Computed values

We ran optB88-vdW//r2SCAN+rVV10 on the reaction [C4H10N]* + HfCl4 → Cl* + [C4H10N]HfCl3 at a full inhibitor layer of butylamine (bound by BuNH2 + OH* → C4H10N* + H2O; 4.2 per nm²) on amorphous HfO2 with 6.7 OH/nm² (1.19 nm² cell) (remark: not checked against measurements; one patch of a glass that a learned potential made) and found that its transition-state energy (relative to the separated reactants) is -0.08 eV, its activation barrier (from the adsorbed state) is 0.68 eV, its reaction energy (from the separated reactants to the adsorbed products) is -0.41 eV and its reaction energy (from the separated reactants to the separated products) is 0.38 eV. We ran harmonic transition-state theory on RPBE//rev-vdW-DF2 on the surface reaction CH2OH_ads → HCHO_ads + H_ads on single-crystal Cu(111) and found that its log10 of the forward rate constant in s⁻¹ (200 °C) is 4.8, its log10 of the forward rate constant in s⁻¹ (300 °C) is 6.3, its log10 of the forward rate constant in s⁻¹ (400 °C) is 7.4 and its log10 of the backward rate constant in s⁻¹ (300 °C, per site at unit coverages) is 6.1. When the gas-phase dissociation SiH3Ph → SiH3 + Ph is calculated with r2SCAN-D4//ωB97X-D3(BJ) (remark: not checked against measurements), the bond dissociation energy at 0 K is 3.80 eV. We ran HSE06 ΔSCF on r2SCAN geometries on P on the Al site in alpha-aluminium oxide (R-3c) (charge +2, atom: Al with 6 O at 1.81 to 2.24 Å, 3.6 Å from the defect) (remark: such values missed their lab check, which had only other elements) and found that its core-level Al 2p binding-energy shift (relative to the perfect crystal) is 0.84 eV. We ran r2SCAN ΔSCF on Sn on Ga's site in InGaZnO4 (P2/m) (Ga and Zn ordered in rows, charge +1, atom: Ga with 5 O at 1.88 to 2.25 Å, 3.2 Å from the defect) (remark: such values missed their lab check, which had only other elements) and found that its core-level Ga 2p binding-energy shift (relative to the perfect crystal) is 0.54 eV, its initial-state part of the Ga 2p shift (relative to the perfect crystal) is 0.54 eV and its final-state (screening) part of the Ga 2p shift (relative to the perfect crystal) is 0.00 eV. When an O atom (bonded to 2 In and 2 Zn; 2.94 Å from the defect) at interstitial H (charge -1; as H on metal; nearest metals Zn at 1.6 Å, Zn at 1.9 Å, In at 2.7 Å, Zn at 2.9 Å and Zn at 2.9 Å) in amorphous indium-zinc oxide (1:3 In:Zn) is calculated with HSE06 on r2SCAN geometries (remark: such values missed their lab check; a learned potential made the glass; usually not the lowest form at this charge; includes a lasting rearrangement of the glass), the quadrupole coupling C_Q of ¹⁷O is 1.94 MHz. When the reaction cyclo[CH2CH2CH2CH2CH2CH]* → cyclo[CH2CH2CH2CH2CHCH]* + H* on Co(0001) is calculated with optB88-vdW//rev-vdW-DF2 (remark: the same calculation in rev-vdW-DF2 missed its lab check), the activation barrier from the adsorbed reactant is 0.40 eV. When the recoil ejection of F from the surface of Si(111) with one Si-H bond per outermost atom, of which 2.6 per nm² are converted to Si-F (kick along the outward normal to the F atom, which has 1 F-Si bond to the surface and is outermost, 1.15 nm² cell at 0 K, one trajectory after a recoil of 6.659 eV) is calculated with r2SCAN molecular dynamics, the greatest force pulling the F back is 4.00 eV/Å, the rise of the F at the greatest force is 0.36 Å, the angle of its flight from the normal (as the F comes clear) is 0 degrees, the kinetic energy of its lateral motion (as the F comes clear) is 0.00 eV, the kinetic energy of the slab (as the F comes clear) is 0.22 eV and the largest displacement in the slab (as the F comes clear) is 0.45 Å. When the aqueous cleavage of the Si-O bond of Si(CH3)3-OSiH3 (a cluster model of a low-k organosilicate) by water (helped by acetic acid) (3 further explicit waters, etchant at 1 mol/L, direct path with no adduct) is calculated with ωB97M-V/SMD//B3LYP-D4 (remark: this method missed its lab check), the Gibbs energy barrier at 25 °C (largest rise from the reactants or any minimum reached first) is 101.2 kJ/mol, the log10 of the Eyring rate per bond in s⁻¹ (25 °C, 1 mol/L of etchant) is -4.9 and the log10 of the second-order Eyring rate constant per bond in L mol⁻¹ s⁻¹ (25 °C, dilute limit) is -4.9. When the jump of one matrix zirconium atom into an adjacent vacant zirconium site in zirconium disilicide (Cmcm) (3.67 Å jump with fractional vector 0, 0, -1) is calculated with RPBE + a wind-force scattering model (remark: the same calculation in r2SCAN missed its lab check; its sign is often wrong in transition metals), the electron-wind coefficient K, the wind's effective charge times the resistivity (negative if pushed along the electron flow) (current along the jump) is -275 μΩ cm. When an In-site vacancy in bixbyite indium sesquioxide (charge 0, spin 1/2, on the In site with 6 O at a mean 2.19 Å, about C2 symmetry, nucleus: In with 5 O at 2.09 to 2.19 Å, 2.51 Å from the atom with the most spin, mean of 2 alike) is calculated with r2SCAN on HSE06 geometries (remark: the isotropic part lacks core polarization), the isotropic ¹¹⁵In hyperfine coupling a is -31.8 MHz and the axial ¹¹⁵In hyperfine coupling b (A∥ = a + 2b) is 0.42 MHz. When a short-circuited TiN(111)/Hf0.5Zr0.5O2(001)/TiN(111) capacitor with a polar Pca2_1 film and Ti-terminated electrodes (8 cation planes thick, ordered alloy, rock-salt TiN strained to fit the film, abrupt single-domain model, polarization counted from cubic fluorite, with Ti in place of all the outermost cations at its top interface, at the bottom electrode) is calculated with spin-polarized r2SCAN+rVV10 on geometries relaxed without spin (remark: the same calculation in r2SCAN+rVV10 missed its lab check; sensitive to spin; includes any change in the interface's bonding), the change in the electron barrier on polarization switching (pointing away from the electrode minus toward it) is 0.38 eV.